Simulation summary

When a neutral missing Ta atom in TaNbS<sub>3</sub>Se [P3m1, #156] (supercell size: 24 atoms, reference: pure elements) is calculated with PET-OMAD-S (machine-learned potential) (remark: doubtful: it includes the strain energy of another functional's geometry), the formation enthalpy is 4.5 eV.
When YScGa2O6 [R3] is calculated with MACE-MPA-0 (machine-learned potential), the G<sub>VRH</sub> is 66.43 GPa, the Young's modulus (Voigt–Reuss–Hill average) is 175.3 GPa, the largest normal-mode wavenumber at the simulation cell's Brillouin-zone center is 635.4 1/cm, the ΔH<sub>mix</sub> relative to YGaO<sub>3</sub> (R32) and ScGaO<sub>3</sub> (R32) is -8.666 meV/atom, the Poisson's ratio ν<sub>H</sub> in the Hill approximation is 0.319 and the longitudinal wave velocity of the polycrystalline aggregate is 6.897 km s⁻¹.
We ran GGA-PBE on PtCoO<sub>2</sub> [R-3m, #166] (remark: doubtful) and found that its density of electronic states g(E) within roughly 0.2 eV on either side of the Fermi level is 0.162 states/eV per atom.
When In<sub>2</sub>Ga<sub>3</sub>AlAs<sub>5</sub>P [P1, #1] is calculated with rSCAN (remark: doubtful: it includes the strain energy of another functional's geometry), the ΔH<sub>mix</sub> relative to In<sub>2</sub>Ga<sub>3</sub>AlAs<sub>6</sub> (C2) and In<sub>2</sub>Ga<sub>3</sub>AlP<sub>6</sub> (C2) is 2.385 meV/atom.
We ran GGA-PBEsol on the (010) face of Na<sub>2</sub>CoRuO<sub>4</sub> [C2/m, #12] (t<sub>film</sub> = 6.1 Å) (remark: doubtful) and found that its magnetic moment is 0.6 μ_B/atom.
When SnC<sub>2</sub>Si<sub>2</sub> [Cm, #8] is calculated with MACE-MPA-0 (machine-learned potential), the E<sub>form</sub> is 0.4 eV atom⁻¹.
When In at the Pb position (5-fold site) in lanarkite (Pb<sub>2</sub>SO<sub>5</sub>) (dopant: In, 12.5%) is calculated with mBJ, the total magnetic moment per cell is 1 Bohr magnetons and the largest on-site spin moment is 0.572 Bohr magnetons.
We ran r²SCAN on the (0001) face of Co<sub>3</sub>Ru [P6<sub>3</sub>/mmc, #194] (t<sub>film</sub> = 8.0 Å) and found that its density of electronic states g(E) within roughly 0.2 eV on either side of the Fermi level is 0.894 states/eV per atom, its spin polarisation in the vicinity of the Fermi level is 0.26 % and its largest on-site spin moment is 1.849 Bohr magnetons.
We ran GGA-PBE on the (11-20) face of Hg<sub>2</sub>Zn<sub>2</sub>S<sub>3</sub>Se [P3m1, #156] (t<sub>film</sub> = 6.1 Å) and found that its ionization potential (IP) is 5.9 eV.
When the (100) face of InBi [P4/nmm, #129] (t<sub>film</sub> = 12.2 Å) is calculated with GGA-PBEsol, the calculated band-gap energy is 0.0 eV.
We ran GGA-PBEsol on Te at the I position in CsKHI [P4mm, #99] (site fraction 1/8) and found that its calculated largest energy gap near the Fermi level is 2.996 eV and its calculated HOMO-LUMO energy gap ΔE<sub>HL</sub> is 0.000 eV.
When the (110) face of TiTaO<sub>4</sub> [I4<sub>1</sub>md, #109] (t<sub>film</sub> = 9.5 Å) is calculated with GGA-PBE, the ionization potential (IP) is 4.4 eV.